Calculated properties

AuAg2CuIn12 (Pmm2, no. 25) was studied in DFT-r2SCAN, where its distance from indium to the furthest atom in its first coordination sphere equals 3.344 Å. Within DFT-PBEsol, ordered In0.75Ga0.25 (Cmmm, no. 65) (at 2 GPa) is found to have a distance from indium to the furthest atom in its first coordination sphere of 3.322 Å and a (V − V0)/V0 of -3.732 %. Within DFT-r2SCAN, In5GaAl2N8 (Cm) (-1.2% biaxial strain in the (001) plane) is found to have a distance from indium to the furthest atom in its first coordination sphere of 2.220 Å and a lattice strain Δd/d0 of the (001) planes of 0.966 %. Within DFT-PBEsol, MnInAl (Fmmm, no. 69) (-1.6% biaxial strain in the (010) plane) is found to have a distance from indium to the furthest atom in its first coordination sphere of 3.181 Å and a lattice strain Δd/d0 of the (010) planes of 0.494 %. In2Ga3AlP6 (Cm) (+1.5% uniaxial strain along [010]) was studied in DFT-PBEsol, where its distance from indium to the furthest atom in its first coordination sphere equals 2.543 Å and its strain averaged over the two transverse directions equals -0.366 %. Within DFT (LDA), Sc8AlInN10 (P2/m) (+4.5% biaxial strain in the (001) plane) is found to have a distance from indium to the furthest atom in its first coordination sphere of 2.307 Å and a lattice strain Δd/d0 of the (001) planes of -2.216 %. Within PBE+D3(BJ), CuInBr4 (C2/m) (at 2 GPa) is found to have a distance from indium to the furthest atom in its first coordination sphere of 2.730 Å and a (V − V0)/V0 of -7.391 %. In2AlGaP3As (Pmm2, no. 25) (at 1 GPa) was studied in DFT-PBE, where its distance from indium to the furthest atom in its first coordination sphere equals 2.621 Å and its (V − V0)/V0 equals -1.472 %. Within DFT-PBE, In5GaP2Sb4 (Cm, no. 8) (-2% biaxial strain in the (001) plane) is found to have a distance from indium to the furthest atom in its first coordination sphere of 2.855 Å and a lattice strain Δd/d0 of the (001) planes of 1.231 %. Within DFT-PBEsol, Y2ScInN4 (Cm, no. 8) (-2% biaxial strain in the (001) plane) is found to have a distance from indium to the furthest atom in its first coordination sphere of 2.661 Å and a lattice strain Δd/d0 of the (001) planes of 1.637 %. In2Ga2As3Sb (Pm, no. 6) (+3% biaxial strain in the (001) plane) was studied in DFT-PBEsol, where its distance from indium to the furthest atom in its first coordination sphere equals 2.804 Å and its lattice strain Δd/d0 of the (001) planes equals -1.706 %. Within DFT-PBEsol, GaInO3 (C2/m) (at 4 GPa) is found to have a distance from indium to the furthest atom in its first coordination sphere of 2.359 Å and a (V − V0)/V0 of -2.561 %.